Calculated properties

Crystal & Symmetry & Case & Method & Remark & Result \\
\hline
lone Au atom on a substrate-free pristine 1H-MoS$_{2}$ single layer & - & - & HSE06+rVV10 on r2SCAN+rVV10 geometries & the same calculation in r2SCAN+rVV10 missed its lab check & E$_{b}$ at the lowest-energy site, relative to the free atom (positive = bound) 0.80 eV; transition-state energy for penetration relative to the free atom 4.84 eV \\
one ruthenium atom on an unsupported 1T-HfS$_{2}$ monolayer with two sulfur vacancies, one on each side, at the closest possible distance & - & - & r2SCAN+rVV10 & this method missed its lab check & E$_{b}$ at the lowest-energy site, relative to the free atom (positive = bound) 6.56 eV; transition-state energy for penetration relative to the free atom -4.90 eV; energy at the most stable site relative to bulk Ru 0.11 eV; formation energy of the pass-through transition state, referenced to bulk Ru 1.77 eV; ΔE at the most stable site, relative to an adatom on the defect-free sheet -2.03 eV; saddle-point energy for permeation through the sheet, relative to an adatom on the pristine sheet -0.37 eV \\
one Ga atom on free-standing monolayer GaSe with one Se vacancy in the upper face & - & - & RPBE on r2SCAN+rVV10 geometries & the same calculation in r2SCAN+rVV10 missed its lab check; may not be converged & E$_{b}$ at the lowest-energy site, relative to the free atom (positive = bound) 1.31 eV; transition-state energy for penetration relative to the free atom 0.87 eV; ΔE at the most stable site, relative to an adatom on the defect-free sheet -0.83 eV; saddle-point energy for permeation through the sheet, relative to an adatom on the pristine sheet 1.35 eV \\
one Na atom on a free-standing GaS monolayer missing one S atom from its upper face & - & - & r2SCAN+rVV10 & this method missed its lab check & E$_{b}$ at the lowest-energy site, relative to the free atom (positive = bound) 1.94 eV; transition-state energy for penetration relative to the free atom 1.34 eV; energy at the most stable site relative to bulk Na -0.80 eV; formation energy of the pass-through transition state, referenced to bulk Na 2.47 eV; ΔE at the most stable site, relative to an adatom on the defect-free sheet -1.07 eV; saddle-point energy for permeation through the sheet, relative to an adatom on the pristine sheet 2.20 eV \\
Ru & P6$_{3}$/mmc, No. 194 & N_i–N_i defect pair, 96-site supercell, 4.31 Å apart, sharing no host neighbours, each N beside 6 Ru & PBEsol on rescaled r2SCAN geometries & not checked against measurements; may not be converged with the k-mesh & binding energy E$_{b}$ (positive values indicate an attractive interaction) 0.007 eV \\
one W atom on free-standing monolayer h-BN with a six-atom hole (one ring) whose 6 rim atoms each carry one H & - & - & rev-vdW-DF2 on r2SCAN+rVV10 geometries & the same calculation in r2SCAN+rVV10 missed its lab check; a lower state that displaces an atom of the sheet isn't counted & E$_{b}$ at the lowest-energy site, relative to the free atom (positive = bound) 0.47 eV; ΔE at the most stable site, relative to an adatom on the defect-free sheet -0.13 eV \\
lone ruthenium adatom on suspended monolayer graphene with a single C vacancy whose 3 bordering atoms are all nitrogen substitutionals & - & - & RPBE on r2SCAN+rVV10 geometries & the same calculation in r2SCAN+rVV10 missed its lab check & E$_{b}$ at the lowest-energy site, relative to the free atom (positive = bound) 4.14 eV; transition-state energy for penetration relative to the free atom -1.02 eV; ΔE at the most stable site, relative to an adatom on the defect-free sheet -3.22 eV; saddle-point energy for permeation through the sheet, relative to an adatom on the pristine sheet -0.10 eV \\
Cu & Fm-3m & Mo-N pair (Mo on Cu's site and interstitial N), 108-site supercell & r²SCAN & not checked against measurements & binding energy of the lowest-energy configuration found (positive = attractive) 1.361 eV \\
Al & Fm-3m, No. 225 & H_i–H_i defect pair, 108-site supercell, 1.93 Å apart, sharing 3 host neighbours, one H beside 4 Al, one H beside 6 Al & RPBE on rescaled r2SCAN geometries & not checked against measurements; takes r2SCAN's k-mesh correction, which is too large for this functional & binding energy E$_{b}$ (positive values indicate an attractive interaction) -0.106 eV \\
one Co atom on a free-standing GaSe monolayer missing one Se atom from its upper face & - & - & RPBE on r2SCAN+rVV10 geometries & the same calculation in r2SCAN+rVV10 missed its lab check & E$_{b}$ at the lowest-energy site, relative to the free atom (positive = bound) 4.38 eV; transition-state energy for penetration relative to the free atom -1.79 eV; ΔE at the most stable site, relative to an adatom on the defect-free sheet -2.75 eV; saddle-point energy for permeation through the sheet, relative to an adatom on the pristine sheet -0.16 eV \\
one Zr atom on free-standing monolayer 1H-MoS2 with two S vacancies, one in each face and as close as they can be & - & - & HSE06+rVV10 on r2SCAN+rVV10 geometries & the same calculation in r2SCAN+rVV10 missed its lab check & E$_{b}$ at the lowest-energy site, relative to the free atom (positive = bound) 6.86 eV; transition-state energy for penetration relative to the free atom -3.17 eV; ΔE at the most stable site, relative to an adatom on the defect-free sheet -3.73 eV; saddle-point energy for permeation through the sheet, relative to an adatom on the pristine sheet -0.04 eV \\
one Bi atom on free-standing graphene with a six-atom hole (one ring) whose 6 rim atoms each carry one F & - & - & HSE06+rVV10 on r2SCAN+rVV10 geometries & the same calculation in r2SCAN+rVV10 missed its lab check; a lower state that displaces an atom of the sheet isn't counted; a site away from the opening is lower & E$_{b}$ at the lowest-energy site, relative to the free atom (positive = bound) 0.13 eV; ΔE at the most stable site, relative to an adatom on the defect-free sheet 0.07 eV \\